{"formula": "Ga2AlAs3", "sg": "I-4m2", "xc": "PBEsol", "volume [Å³ per atom]": 23}
{"formula": "B19 TiPd", "sg": "Pmma", "case": "Co on the Pd site, x_Co = 25%", "xc": "AM05", "density of states within about 0.4 eV of the Fermi level [states/eV per atom]": 1.147}
{"formula": "trigonal Pt2In3", "sg": "P-3m1", "case": "Fe on the In site (6-fold site), substituted fraction x = 1/18", "xc": "HSE06", "remark": "doubtful: it includes the strain energy of another functional's geometry", "substitution energy [eV]": 0.7}
{"formula": "hexagonal CaAu6Zn6", "sg": "P6/mmm", "case": "neutral Zn-on-Au antisite defect (15-fold site), pure-element reservoirs, 39-atom supercell", "xc": "PBEsol", "defect formation energy [eV]": 0.1}
{"formula": "delafossite silver aluminum oxide", "sg": "R-3m", "case": "vanadium on the Ag site, substituted fraction x = 1/7", "xc": "revTPSS", "remark": "doubtful: the moment doesn't fit the electron count, so bands are partly filled on this k-mesh", "net spin moment of the cell [μB]": 3.808, "largest spin moment on one atom [μB]": 2.612}
{"formula": "monoclinic ordered Sn0.4375Ge0.125Si0.4375", "sg": "P2", "case": "Bi on the Sn site (site 4 of 5), substituted fraction x = 1/14", "xc": "r2SCAN", "lattice constant a [Å]": 5.981, "lattice constant b [Å]": 6.017, "lattice constant c [Å]": 11.92, "mean distance from the doped site to its 4 nearest neighbours [Å]": 2.710, "change in volume per atom [%]": 1.203}
{"formula": "triclinic W2Mo13", "sg": "P-1", "case": "neutral missing Mo atom (site 6 of 7), simulation box of 30 atoms", "xc": "HSE03", "density of states within about 0.4 eV of the Fermi level [states/eV per atom]": 0.519}
{"formula": "monoclinic Y2Sc5N7(100) slab", "sg": "C2/m", "case": "10.2 Å thin film", "xc": "HISS+SOC", "ionization potential [eV]": 3.6}
{"formula": "tetragonal Y5InTe4(001) slab", "sg": "I4/m", "case": "9.1 Å thin film", "xc": "r²SCAN+SOC", "calculated band gap [eV]": 0.0}
{"formula": "PdCu3", "sg": "P63/mmc", "xc": "PBEsol", "energy of formation [eV per atom]": -0.1}
{"formula": "monoclinic Ba8Pt3Pd2", "sg": "C2/m", "case": "neutral Pd-on-Pt antisite defect (site 2 of 2), pure-element reservoirs, 26-atom supercell", "xc": "HSE06", "remark": "doubtful: it includes the strain energy of another functional's geometry", "defect formation energy [eV]": 0.5}
{"formula": "monoclinic NaBi2NbO6", "sg": "P21/c", "xc": "OFR2", "calculated smallest direct gap [eV]": 2.538}
{"formula": "orthorhombic ordered ScHf1.5Zr1.5N4", "sg": "Fmmm", "xc": "LAK", "remark": "doubtful: it includes the strain energy of another functional's geometry", "energy of mixing from ScZr3N4 and ScHf3N4 in the Pm-3m structure [meV/atom]": -2.364}
{"formula": "orthorhombic Bi2Se2Te(100) slab", "sg": "Immm", "case": "10.6 Å thin film", "xc": "optB88-vdW", "ionization potential [eV]": 5.2}
{"formula": "monoclinic Ru3Pt2Ni", "sg": "Cm", "xc": "r2SCAN", "density of states within about 0.2 eV of the Fermi level [states/eV per atom]": 1.164, "shear modulus (Hill average) [GPa]": 114.7, "Young's modulus (Hill average) [GPa]": 304.0, "Poisson's ratio (Hill average)": 0.325, "longitudinal speed of sound in a polycrystal [km/s]": 5.395, "transverse speed of sound in a polycrystal [km/s]": 2.746}
{"formula": "hexagonal Sc10Ga3Bi3", "sg": "P-62m", "case": "neutral O interstitial, simulation box of 32 atoms", "xc": "r²SCAN+rVV10", "density of states within about 0.4 eV of the Fermi level [states/eV per atom]": 0.644}
{"formula": "orthorhombic Ti3TaNb2GeSi2", "sg": "Amm2", "xc": "PBEsol", "energy of formation [eV per atom]": -0.7}
{"formula": "rhombohedral Ti2NbMo3N6", "sg": "R3", "xc": "v2-sregTM", "density of states within about 0.4 eV of the Fermi level [states/eV per atom]": 0.353}
{"formula": "CrAl2", "sg": "I41/amd", "case": "(001) surface, 5.8 Å film", "xc": "MACE-MPA-0 (machine-learned potential)", "surface energy [J/m²]": 1.5}
{"formula": "monoclinic ordered SnSi0.5Ge2.5C", "sg": "Cm", "xc": "PBEsol", "density of states within about 0.4 eV of the Fermi level [states/eV per atom]": 0.156, "energy of mixing from SnSi3C and SnGe3C in the Cm structure [meV/atom]": 23.34}
{"formula": "monoclinic SrZnCl4", "sg": "C2/c", "case": "Cd on the Zn site, substituted fraction x = 1/4", "xc": "LDA", "calculated widest gap near the Fermi level [eV]": 3.968, "calculated gap between filled and empty levels [eV]": 3.968}
{"formula": "orthorhombic Ag2GeS2Te", "sg": "Cmc21", "xc": "PBEsol", "energy of formation [eV per atom]": -0.2}
{"formula": "tetragonal TiPd3Zn2", "sg": "P4/mmm", "case": "neutral missing Pd atom (next to 4 Pd and 8 Zn), simulation box of 24 atoms", "xc": "r2SCAN", "mean outward shift of the defect site's first shell of neighbours [Å]": -0.042, "largest shift of a host atom [Å]": 0.063}
{"formula": "tetragonal IrAu8", "sg": "I4/mmm", "xc": "r2SCAN", "density of states within about 0.2 eV of the Fermi level [states/eV per atom]": 0.494}